HSE predicts that near-interface Sn_Zn plus H in an a-Al₂O₃/a-InGaZn₄O₇ stack (a-InGaZn₄O₇ side of interface 1, d = 0.3 Å) (remark: one site in one model; its depth differs with its charge; not checked against measurements) has a binding energy relative to interstitial H 6.9 Å into amorphous InGaZn₄O₇, bound positive, Fermi level at the amorphous InGaZn₄O₇ valence band edge of -0.57 eV and an E_b (positive if bound) vs. interstitial H 6.9 Å into amorphous InGaZn₄O₇, E_F at mid-gap of amorphous InGaZn₄O₇ of -0.57 eV.

r²SCAN+rVV10 gives the band of the O-H stretch of OH bonded to Hf and Si (one mode per cell) at the reacting site before the step Hf-O-H* + ZrCl4 → Hf-O-ZrCl3* + HCl (earlier: HfCl4 binds at O-H and loses Cl as HCl, then H2O replaces the grafted group's Cl with OH, releasing HCl (three times)) on α-cristobalite SiO₂(101) with a single-silanol density of 4.9 nm⁻² (supercell cross-section 1.6 nm²) (remark: not checked against measurements) an integrated IR absorption intensity per cell, polarised along the surface normal of 14 km/mol.

r²SCAN predicts that an O atom (bonded to 1 In and 1 Ga; to 2 In and 1 Ga without the defect; 3.52 Å from the defect) at an O vacancy (charge 0; the missing O was bonded to 4 In; nearest metals In at 1.7 Å, In at 2.1 Å, In at 2.5 Å, In at 2.6 Å and Ga at 3.8 Å) in amorphous In-Ga oxide (In:Ga = 1:1) (remark: such values missed their lab check; a learned potential made the glass; includes a lasting rearrangement of the glass) has a nuclear quadrupole coupling constant C_Q of ¹⁷O of -4.92 MHz and an EFG asymmetry parameter η of 0.68.

PBEsol + Landauer transport predicts that NiAl (CsCl structure) Σ3 (112)[11̄0] STGB containing Ti substituted for Ni (4.98 solute atoms/nm²) (remark: the same calculation in r2SCAN missed its lab check on pure metals' clean boundaries; may not be converged) has a solute contribution to the specific grain boundary resistance of 1.08 fΩ m², a resistance-area product of 1.36 fΩ m², a mean electron reflectivity of 58.9 % and a Landauer conductance divided by cross-sectional area of 0.4320 ×10¹⁵ S/m².

transition-state theory on rev-vdW-DF2//r²SCAN+rVV10 predicts that tricarbonyl(trimethylenemethane)ruthenium adsorbed on a full inhibitor layer of aniline (bound by aniline + OH* → C6H6N* + H2O; 3.9 per nm²), less one molecule per cell, on a-Ta₂O₅ with a surface OH coverage of 4.7 per nm² (1.27 nm² supercell, gas pressure 10 Pa) (remark: not checked against measurements; one patch of a glass that a learned potential made; the slab has a lower form; with estimated vibrations) has a log₁₀ of the equilibrium fractional surface coverage of the undissociated molecule at 250 °C, reactions excluded of -9.6.

r²SCAN+rVV10 predicts that a shorted capacitor of polar (Pca21) Hf0.5Zr0.5O2 (001) between RhAl(110) electrodes (8 cation planes thick, ordered alloy, CsCl-type RhAl strained to fit the film, abrupt single-domain model, polarization counted from cubic fluorite, polarized from bottom to top, with one O vacancy in the outermost layer at the top interface, one per 79 Å², neutral cell, planes counted from the interface that the polarization points away from) (remark: not checked against measurements) has a mean Bader charge per cation in cation plane 1 of 2.52 e, a mean Bader charge per cation in cation plane 2 of 2.67 e, a mean Bader charge per cation in cation plane 3 of 2.67 e, a mean Bader charge per cation in cation plane 4 of 2.67 e, a mean Bader charge per cation in cation plane 5 of 2.67 e and a mean Bader charge per cation in cation plane 6 of 2.67 e.

LAK on r²SCAN geometries predicts that an O atom (bonded to 2 In and 1 Ga at 1.83 to 2.07 Å) in amorphous InGaZnO4 (defect-free, quenched sample 3) (remark: such values missed their lab check; a learned potential made the glass) has a nuclear quadrupole coupling constant C_Q of ¹⁷O of 4.78 MHz.

ωB97M-V/C-PCM//B3LYP-D4 predicts that In–N bond cleavage in InCl₂(H₂O)-NH₂ (a cluster model of InN) by HBr in aqueous solution (extra explicit H2O: 3, etchant: 1 mol/L, preassociated, pathway: metal binds incoming ligand first) (remark: this method missed its lab check; the change with temperature is unreliable; the metal has fewer neighbors than in many solids, so may react far more easily than its film; the metal may hold too few waters; ωB97M-V's barriers on metals are below measured ones) has a log10 of the reaction rate per bond in 1/s from the Eyring equation at 80 °C with the preassociated etchant complex at 1 M of 4.9.

harmonic transition-state theory on optB88-vdW//rev-vdW-DF2 predicts that the reaction Al(C2H5)2(Cp)* → Al(C2H5)(Cp)* + C2H5* on Al/Sc-terminated Al3Sc(111) (remark: the same calculation in rev-vdW-DF2 missed its lab check on barriers) has a log10(k_1/s⁻¹), forward step, T = 200 °C of 9.1, a log10(k_1/s⁻¹), forward step, T = 300 °C of 9.8, a log10(k_1/s⁻¹), forward step, T = 400 °C of 10.3, a base-10 logarithm of the per-site reverse rate constant in s⁻¹ at 300 °C and unit coverages of 7.9 and a log10 of the reactive uptake coefficient per gas-surface collision at T = 300 °C of 0.0.

rev-vdW-DF2//r²SCAN+rVV10 predicts that CO adsorbed at the a-Si₃N₄ surface with 4.3 nm⁻² NH₂ and 4.3 nm⁻² NH (coverage 0.86 × 10¹⁴ cm⁻², molecular state) (remark: not checked against measurements; one small patch, and a learned potential made the glass; the surface is metastable, as it has a lower form; at best metastable, as a reacted form is lower in r2SCAN+rVV10) has an adsorption energy (negative if bound) of -0.22 eV.

r²SCAN+rVV10 gives the reaction AlI3* → Al vacancy + AlI3(g) at a top Al atom (originally bonded to 2 O and 2 F) on amorphous-phase Al₂O₃, θ(F) = 7.2 nm⁻² (1.11 nm^2 surface supercell) (remark: not checked against measurements; a state may be metastable; one patch of a glass that a learned potential made; the surface is metastable, as it has a lower form) an energy change on desorption of the etch product of 1.96 eV.

rev-vdW-DF2 predicts that cyclo[C(CH3)(SiCl2)CHCHCHCH] adsorbed on Si-terminated ZrSi2(021) (axes c < a < b) has a minimum Si(ads)-Si(surf) bond distance of 2.31 Å, a shortest Cl–Zr bond length between adsorbate and surface of 2.87 Å, a shortest C–Si bond length between adsorbate and surface of 1.97 Å, a shortest C–Zr bond length between adsorbate and surface of 2.84 Å, a longest intra-adsorbate C-C bond length of 1.56 Å and a C-Si bond length of the adsorbed species of 1.93 Å.

transition-state theory on r²SCAN+rVV10 gives SiH4 adsorbed on H-terminated Si₀.₅Ge₀.₅(100)-(2×1) (one H per dimer atom) (simulation cell cross-section 1.22 nm²) (remark: not checked against measurements; one random arrangement of the alloy) a molecular desorption activation energy from the local Arrhenius slope at 250 °C of 0.09 eV, a log10 of the prefactor of molecular desorption in s⁻¹ at 250 °C of 13.7, a log10 of the rate constant for non-dissociative desorption in s⁻¹ at 150 °C of 12.6, a log10 of the rate constant for non-dissociative desorption in s⁻¹ at 250 °C of 12.9, a log10 of the rate constant for non-dissociative desorption in s⁻¹ at 350 °C of 13.0 and a log10 of the rate constant for non-dissociative desorption in s⁻¹ at 450 °C of 13.0.

PBEsol + spin-orbit coupling + Landauer transport gives the [11̄0] symmetric tilt grain boundary Σ17(334) of fcc iridium (remark: the same calculation in r2SCAN missed its lab check) a resistance-area product of 0.479 fΩ m², a mean electron reflectivity of 46.8 % and a Landauer conductance divided by cross-sectional area of 0.9770 ×10¹⁵ S/m².

PBEsol ΔSCF on r²SCAN+rVV10 geometries predicts that a surface Ru atom (bonded to H, 6 Al and 4 Ru; level with the adsorbate-free surface's top heavy atom) beside reacted Si(OEt)4 (split into C6H15O3Si (on Al and Ru) and C2H5O (on Al and Ru)) on pristine RuAl (110) facet (adsorbed at a surface density of 1.00 × 10¹⁴ per cm²) (remark: its lab check passed, but had no case like this; its calibration, in a metal, may not carry over; other products may be lower) has a Ru 3d5/2 BE (vs. E_F, one-point calibration to experiment) of 278.48 eV.

transition-state theory on rev-vdW-DF2//r²SCAN+rVV10 predicts that the reaction aniline → C6H6N* + H* (by C-H scission) on Co(0001) with 1 ML of H in fcc hollow sites (0.84 nm² supercell, gas pressure 10 Pa) (remark: this method missed its lab check on sticking probabilities; with estimated vibrations) has a base-10 logarithm of the unimolecular rate constant from the adsorbed state in s⁻¹ at 250 °C of -9.5.

rev-vdW-DF2 gives AlH(N(CH3)2)2 adsorbed on Al-terminated Al3Ta(110) an Al-H bond length of the adsorbed species of 1.76 Å.

r²SCAN on r²SCAN+rVV10 geometries gives one Ne atom in vitreous TiO₂ (min.-energy site, 1 cell, d(center–nearest atom) = 2.43 Å in pristine glass, min. contact d(Ne···O) = 2.56 Å) (remark: not checked against measurements; a learned potential made the glass) a gas insertion energy E_ins (w.r.t. the free gas, negative for binding) of 0.27 eV.

transition-state theory with Eckart tunneling on PBE0-D3(BJ)//ωB97X-D3(BJ) predicts that the gas-phase silylation MoCl4 + SiH4 → Mo(SiH3)Cl3 + HCl (remark: not checked against measurements) has a log10 k_HPL at 100 °C (k in cm³/molecule/s) of -28.8, a log10 k_HPL at 200 °C (k in cm³/molecule/s) of -25.3, a log10 k_HPL at 300 °C (k in cm³/molecule/s) of -23.0 and a log10 k_HPL at 400 °C (k in cm³/molecule/s) of -21.3.

PBE0-D3(BJ)//ωB97X-D3(BJ) gives the gas-phase ion-pair formation e⁻ + HfCl(OEt) → HfCl⁺ + OEt⁻ + e⁻ (remark: not checked against measurements; the spin-orbit correction may lower a closed shell slightly too much) an E_th (thermochemical, 0 K) of 10.61 eV.

ωB97M-V/SMD//B3LYP-D4 with 12 explicit outer waters gives the uncharged aqueous species [Sn(HO₂)(OH)₃(H₂O)₂] (octahedral, singlet, ligand bound by 1 O, protonated at O; ligand, in any protonation state: peroxide) a total IAO charge on the outer water molecules of 0.04 e.

r²SCAN-D4//ωB97X-D3(BJ) gives the gas-phase ion-pair formation e⁻ + SnHBr → SnH⁺ + Br⁻ + e⁻ (remark: not checked against measurements) an E_th (thermochemical, 0 K) of 7.53 eV.

r²SCAN predicts that the Cl_O substitutional defect in an Mo(110)/amorphous Al₂O₃/Mo(110) metal-insulator-metal stack (at interface 1, 1.8 Å away from the last atomic plane of the electrode, bonded to 1×Al and 3×Mo, 8.9×10¹³ cm⁻²) (remark: one site in one model; includes another atom's leaving its site; includes a wider rearrangement of the stack; not checked against measurements) has a formation energy with the electron reservoir at the electrode Fermi level and Cl₂ and O₂ molecules as the atomic reservoirs of 3.28 eV.

RPBE + harmonic transition-state theory on rescaled r²SCAN geometries and vibrations gives C hopping between interstitial positions in orthorhombic titanium silicide TiSi₂ (Fddd) (along the fastest diffusion axis [100], indexed with a shortest and c longest) (remark: not checked against measurements; the barrier for three-dimensional diffusion is at rougher settings) a log₁₀ D (D in m²/s) at 100 °C of -18.6, a log₁₀ D (D in m²/s) at 400 °C of -13.2, a log₁₀ D (D in m²/s) at 800 °C of -10.7, an activation energy for diffusion from the Arrhenius slope at 400 °C of 0.90 eV and a log10 of the diffusion pre-exponential factor D_0 (m²/s) at 400 °C of -6.5.